Simulation summary

According to BEEF-vdW on rescaled rev-vdW-DF2 geometries, H-adlayer-covered stepped Ru(101̄5) (9.9 × 10¹⁴ H atoms/cm²) (remark: the same calculation in rev-vdW-DF2 missed its lab check on pure metals) has an average adsorption energy per H atom with respect to ½ H₂(g), negative for exothermic adsorption of -0.39 eV.